First-principles data

Q: What does transition-state theory on rev-vdW-DF2//r²SCAN+rVV10 give for (1-ethyl-1,4-cyclohexadiene)(ethylbenzene)ruthenium adsorbed on a full inhibitor layer of butylphosphonic acid (bound by BuPO3H2 + OH* → PC4H10O3* + H2O; 0.7 per nm²) on amorphous SiO2 with a methylated surface, used as a model of SiOCH, having 2.8 Si-CH3 and 1.4 OH per square nanometer (cell footprint 1.45 nm²) (remark: not checked against measurements; one patch of a glass that a learned potential made; the slab may have a lower form; with estimated vibrations)?
A: The Arrhenius activation energy of molecular desorption at 250 °C is 0.73 eV, the log10 of the rate constant for non-dissociative desorption in s⁻¹ at 150 °C is 10.3 and the log10 of the rate constant for non-dissociative desorption in s⁻¹ at 250 °C is 12.0.

Task: estimate the transition-state theory on ωB97M-V//r²SCAN+rVV10 result for (tert-butyl)phosphine adsorbed on amorphous HfO2 surface with an OH density of 6.7 nm⁻² (cell footprint 1.19 nm²) (remark: not checked against measurements; one patch of a glass that a learned potential made).
Answer: Arrhenius activation energy of molecular desorption at 250 °C 0.95 eV, log10 of the rate constant for non-dissociative desorption in s⁻¹ at 150 °C 5.6, log10 of the rate constant for non-dissociative desorption in s⁻¹ at 250 °C 7.8, log10 of the rate constant for non-dissociative desorption in s⁻¹ at 350 °C 9.2 and log10 of the rate constant for non-dissociative desorption in s⁻¹ at 450 °C 10.3

Q: What does transition-state theory on r²SCAN+rVV10 give for bis(ethylbenzene)molybdenum adsorbed on a full inhibitor layer of acetylacetone (enol) (bound by Hacac → C5H7O2* + ½ H2; 2.7 per nm²) on W(110) (clean surface) (cell footprint 1.48 nm²) (remark: not checked against measurements; with estimated vibrations)?
A: The Arrhenius activation energy of molecular desorption at 250 °C is 0.65 eV, the log10 of the prefactor of molecular desorption in s⁻¹ at 250 °C is 18.4, the log10 of the rate constant for non-dissociative desorption in s⁻¹ at 150 °C is 10.7 and the log10 of the rate constant for non-dissociative desorption in s⁻¹ at 250 °C is 12.2.

Task: estimate the transition-state theory on rev-vdW-DF2//r²SCAN+rVV10 result for MoO2Cl2 adsorbed on a full inhibitor layer of tris(dimethylamino)(methyl)silane (bound by SiMe(NMe2)3 + H* → SiC5H15N2* + C2H7N; 1.8 per nm²) on amorphous Al2O3 surface with an OH density of 7.2 nm⁻² (cell footprint 1.11 nm²) (remark: not checked against measurements; one patch of a glass that a learned potential made; the slab has a lower form; with estimated vibrations).
Answer: Arrhenius activation energy of molecular desorption at 400 °C 0.99 eV, log10 of the rate constant for non-dissociative desorption in s⁻¹ at 250 °C 8.5, log10 of the rate constant for non-dissociative desorption in s⁻¹ at 400 °C 10.6 and log10 of the rate constant for non-dissociative desorption in s⁻¹ at 550 °C 11.9

Task: estimate the transition-state theory on r²SCAN+rVV10 result for bis(ethylcyclopentadienyl)ruthenium adsorbed on a full inhibitor layer of pyridine (bound by pyridine → pyridine*; 2.5 per nm²), less one molecule per cell, on Ru(0001) (clean surface) (cell footprint 1.57 nm²) (remark: not checked against measurements; with estimated vibrations).
Answer: Arrhenius activation energy of molecular desorption at 250 °C 1.15 eV, log10 of the prefactor of molecular desorption in s⁻¹ at 250 °C 18.2, log10 of the rate constant for non-dissociative desorption in s⁻¹ at 150 °C 4.5, log10 of the rate constant for non-dissociative desorption in s⁻¹ at 250 °C 7.1 and log10 of the rate constant for non-dissociative desorption in s⁻¹ at 350 °C 8.9

Task: estimate the transition-state theory on optB88-vdW//r²SCAN+rVV10 result for tetrakis(dimethylamido)hafnium adsorbed on a full inhibitor layer of (dimethylamino)trimethylsilane (bound by SiMe3(NMe2) + H* → SiC3H9* + C2H7N; 2.0 per nm²), less one molecule per cell, on β-Si3N4(0001) with 6.0 OH and 6.0 NH per nm² (1.50 nm² cell) (remark: not checked against measurements; the slab has a lower form; with estimated vibrations).
Answer: Arrhenius activation energy of molecular desorption at 250 °C 1.52 eV, log10 of the rate constant for non-dissociative desorption in s⁻¹ at 150 °C 1.7, log10 of the rate constant for non-dissociative desorption in s⁻¹ at 250 °C 5.1 and log10 of the rate constant for non-dissociative desorption in s⁻¹ at 350 °C 7.5

Q: What does transition-state theory on rev-vdW-DF2//r²SCAN+rVV10 give for tetrakis(dimethylamido)hafnium adsorbed on a full inhibitor layer of ethanol (bound by EtOH + OH* → C2H5O* + H2O; 4.1 per nm²) on amorphous TiO2 with 4.1 OH per nm² (1.46 nm² cell) (remark: not checked against measurements; one patch of a glass that a learned potential made; with estimated vibrations)?
A: The Arrhenius activation energy of molecular desorption at 250 °C is 1.26 eV, the log10 of the rate constant for non-dissociative desorption in s⁻¹ at 150 °C is 7.9, the log10 of the rate constant for non-dissociative desorption in s⁻¹ at 250 °C is 10.8 and the log10 of the rate constant for non-dissociative desorption in s⁻¹ at 350 °C is 12.7.

Q: What does transition-state theory on optB88-vdW//r²SCAN+rVV10 give for bis(cyclopentadienyl)dimethylhafnium adsorbed on Pt(111) (clean surface) (cell footprint 1.07 nm²) (remark: not checked against measurements; a lower, reacted state exists; its electronic state is in doubt)?
A: The Arrhenius activation energy of molecular desorption at 250 °C is 1.57 eV, the log10 of the rate constant for non-dissociative desorption in s⁻¹ at 150 °C is 1.1, the log10 of the rate constant for non-dissociative desorption in s⁻¹ at 250 °C is 4.6, the log10 of the rate constant for non-dissociative desorption in s⁻¹ at 350 °C is 7.0 and the log10 of the rate constant for non-dissociative desorption in s⁻¹ at 450 °C is 8.8.

Q: What does transition-state theory on optB88-vdW//r²SCAN+rVV10 give for bis(cyclopentadienyl)cobalt adsorbed on a full inhibitor layer of aniline (bound by aniline → C6H6N* + ½ H2; 5.4 per nm²) on bare Cu(111) (1.48 nm² cell) (remark: not checked against measurements; with estimated vibrations)?
A: The Arrhenius activation energy of molecular desorption at 250 °C is 0.66 eV, the log10 of the rate constant for non-dissociative desorption in s⁻¹ at 150 °C is 8.6, the log10 of the rate constant for non-dissociative desorption in s⁻¹ at 250 °C is 10.1 and the log10 of the rate constant for non-dissociative desorption in s⁻¹ at 350 °C is 11.1.

Task: estimate the transition-state theory on rev-vdW-DF2//r²SCAN+rVV10 result for Hf(NO3)4 adsorbed on bare TiN(100) (1.16 nm² cell) (remark: not checked against measurements; a lower, reacted state exists; the adsorbed molecule has a nearly broken bond).
Answer: Arrhenius activation energy of molecular desorption at 250 °C 4.61 eV, log10 of the rate constant for non-dissociative desorption in s⁻¹ at 150 °C -33.6, log10 of the rate constant for non-dissociative desorption in s⁻¹ at 250 °C -23.0, log10 of the rate constant for non-dissociative desorption in s⁻¹ at 350 °C -15.9 and log10 of the rate constant for non-dissociative desorption in s⁻¹ at 450 °C -10.8

Q: What does transition-state theory on optB88-vdW//r²SCAN+rVV10 give for tetraisopropoxohafnium adsorbed on amorphous WO3 slab with a surface OH density of 4.1 per nm², modeling the native oxide on tungsten (cell footprint 1.46 nm²) (remark: not checked against measurements; one patch of a glass that a learned potential made)?
A: The Arrhenius activation energy of molecular desorption at 250 °C is 2.40 eV, the log10 of the rate constant for non-dissociative desorption in s⁻¹ at 150 °C is -5.6, the log10 of the rate constant for non-dissociative desorption in s⁻¹ at 250 °C is -0.1, the log10 of the rate constant for non-dissociative desorption in s⁻¹ at 350 °C is 3.6 and the log10 of the rate constant for non-dissociative desorption in s⁻¹ at 450 °C is 6.2.

Task: estimate the transition-state theory on rev-vdW-DF2//r²SCAN+rVV10 result for TaCl5 adsorbed on a full inhibitor layer of butanethiol (bound by BuSH → C4H9S* + ½ H2; 5.9 per nm²), less one molecule per cell, on Mo(110) (clean surface) (cell footprint 1.54 nm²) (remark: not checked against measurements; its electronic state is in doubt; the adsorbed precursor is ionized, so this holds only at about one per cell; with estimated vibrations).
Answer: Arrhenius activation energy of molecular desorption at 400 °C 0.49 eV, log10 of the rate constant for non-dissociative desorption in s⁻¹ at 250 °C 12.0 and log10 of the rate constant for non-dissociative desorption in s⁻¹ at 400 °C 13.0

Q: What does transition-state theory on r²SCAN+rVV10 give for MoCl5 adsorbed on a full inhibitor layer of aniline (bound by aniline + OH* → C6H6N* + H2O; 3.9 per nm²), less one molecule per cell, on amorphous Ta2O5 with 4.7 OH per nm² (1.27 nm² cell) (remark: not checked against measurements; one patch of a glass that a learned potential made; the adsorbed precursor is ionized, so this holds only at about one per cell; the slab has a lower form; with estimated vibrations)?
A: The Arrhenius activation energy of molecular desorption at 400 °C is 0.95 eV, the log10 of the prefactor of molecular desorption in s⁻¹ at 400 °C is 16.5, the log10 of the rate constant for non-dissociative desorption in s⁻¹ at 250 °C is 7.4, the log10 of the rate constant for non-dissociative desorption in s⁻¹ at 400 °C is 9.5 and the log10 of the rate constant for non-dissociative desorption in s⁻¹ at 550 °C is 10.7.

Q: What does transition-state theory on ωB97M-V//r²SCAN+rVV10 give for H2O adsorbed on a full inhibitor layer of acetylacetone (enol) (bound by Hacac + OH* → C5H7O2* + H2O; 3.0 per nm²) on hydroxylated m-ZrO2(-111) with 4.5 bridging OH/nm² (cell footprint 1.33 nm²) (remark: r2SCAN+rVV10 missed its lab check on layers' densities and losses)?
A: The Arrhenius activation energy of molecular desorption at 250 °C is 0.73 eV, the log10 of the rate constant for non-dissociative desorption in s⁻¹ at 150 °C is 8.0, the log10 of the rate constant for non-dissociative desorption in s⁻¹ at 250 °C is 9.6, the log10 of the rate constant for non-dissociative desorption in s⁻¹ at 350 °C is 10.8 and the log10 of the rate constant for non-dissociative desorption in s⁻¹ at 450 °C is 11.6.

Task: estimate the transition-state theory on rev-vdW-DF2//r²SCAN+rVV10 result for HfCl4 adsorbed on a full inhibitor layer of aniline (bound by aniline → C6H6N* + H*; 2.7 per nm²), less one molecule per cell, on bare NiSi(010) surface, indexed in Pnma with b as the shortest axis (cell footprint 1.13 nm²) (remark: not checked against measurements; the slab has a lower form; with estimated vibrations).
Answer: Arrhenius activation energy of molecular desorption at 250 °C 1.11 eV, log10 of the rate constant for non-dissociative desorption in s⁻¹ at 150 °C 4.8, log10 of the rate constant for non-dissociative desorption in s⁻¹ at 250 °C 7.3 and log10 of the rate constant for non-dissociative desorption in s⁻¹ at 350 °C 9.0

Q: What does transition-state theory on rev-vdW-DF2//r²SCAN+rVV10 give for MoF6 adsorbed on bare cubic TaN(100), distorted (cell footprint 1.54 nm²) (remark: not checked against measurements; a structure isn't fully relaxed; its electronic state is in doubt; the ideal slab's distortion is peculiar to this cell)?
A: The Arrhenius activation energy of molecular desorption at 250 °C is 4.82 eV, the log10 of the rate constant for non-dissociative desorption in s⁻¹ at 150 °C is -39.0, the log10 of the rate constant for non-dissociative desorption in s⁻¹ at 250 °C is -28.0, the log10 of the rate constant for non-dissociative desorption in s⁻¹ at 350 °C is -20.6 and the log10 of the rate constant for non-dissociative desorption in s⁻¹ at 450 °C is -15.2.

Task: estimate the transition-state theory on rev-vdW-DF2//r²SCAN+rVV10 result for MoCl5 adsorbed on a full inhibitor layer of butanethiol (bound by BuSH + OH* → C4H9S* + H2O; 5.6 per nm²) on Cu2O(100) with 5.6 bridging OH per 100 Å² (model for the native oxide on copper) (cell footprint 1.43 nm²) (remark: not checked against measurements; the adsorbed precursor is ionized, so this holds only at about one per cell; with estimated vibrations).
Answer: Arrhenius activation energy of molecular desorption at 400 °C 0.62 eV, log10 of the rate constant for non-dissociative desorption in s⁻¹ at 250 °C 10.6, log10 of the rate constant for non-dissociative desorption in s⁻¹ at 400 °C 11.9 and log10 of the rate constant for non-dissociative desorption in s⁻¹ at 550 °C 12.8